[PET-OMat-S (machine-learned potential)] Cd2SnPbAs2Sb2 in P1, No. 1: isotropic shear modulus μ (Hill approximation) = 16.72 GPa, Young's modulus (Voigt–Reuss–Hill average) = 43.84 GPa, Γ-point frequency of the computational cell's topmost phonon branch = 198.0 1/cm, Poisson's ratio (Voigt–Reuss–Hill average) = 0.311, longitudinal sound velocity vl (polycrystalline) = 3.233 km s⁻¹, polycrystalline shear wave velocity = 1.693 km s⁻¹
[PET-OMat-S (machine-learned potential)] Hf3V2Se9Te in P3m1, No. 156, Nb dopant on a vanadium site (next to 6 Se), 1 in every 6 substituted (remark: doubtful: it includes the strain energy of another functional's geometry): ΔE_sub = -0.6 eV
[hybrid DFT (HSE06)] stannite Cu2ZnSiTe4 in I-42m, No. 121, vanadium dopant on a Si site, 1 in every 4 substituted (remark: doubtful: the moment doesn't fit the electron count, so bands are partly filled on this k-mesh): calculated maximum bandgap in the neighbourhood of the Fermi energy = 0.959 eV, calculated energy separation between the highest filled and lowest empty states = 0.000 eV, net spin magnetic moment per cell = 1.497 Bohr magnetons, largest local magnetic moment (spin contribution) = 2.074 Bohr magnetons [measured: undoped Cu2ZnSiTe4 (stannite, I-42m): band gap 1.47 eV (300 K, direct)]
[r2SCAN+rVV10] Hf2ZrSnS8 in C2/m, No. 12: average distance from S to its 3 nearest neighbors = 2.558 angstrom